Simulation summary

* Ho2In (P6_3/mmc), (10-10) surface, a half-occupied layer of Ho termination above HoIn: DFT (r2SCAN) electron work function 3.2 eV